Calculated properties

Crystal, Space group, Method, Remark, Highest-frequency Γ mode without LO–TO splitting [cm⁻¹]
NiAlPb, F-43m, PBEsol, without LO-TO splitting, 217